Computed values

Compound  Space group  System  Method  Result
monoclinic HfIn2Br6  C2/m, No. 12  -  GAM  volume 36.6 Å³/atom
monoclinic Y2Se3  P2_1/m, No. 11  -  LDA  calculated smallest direct gap 1.230 eV
rhombohedral In5N4P  R3m, No. 160  under uniaxial strain of -1.5% in the [0001] direction  r2SCAN  volume 17.2 Å³/atom
InAl2AsBi2  P3m1  -  HSE06  lowest optical phonon at the zone centre (negative if imaginary) 28.43 cm⁻¹
tetragonal Al2CO  I-42d, No. 122  -  PBEsol  volume 11.2 Å³/atom
tetragonal SnInCu2Pt2  I4mm, No. 107  -  PBEsol  elastic constant C33 178.8 GPa; elastic constant C44 64.23 GPa; Poisson's ratio (Hill average) 0.364; longitudinal speed of sound in a polycrystal 4.083 km/s; transverse speed of sound in a polycrystal 1.889 km/s; elastic Debye temperature 249.0 K
trigonal AlMo2  P-3m1, No. 164  -  HSE06  volume 15.1 Å³/atom
tetragonal Zn4MgS5  I-4, No. 82  -  PBEsol  volume 19.9 Å³/atom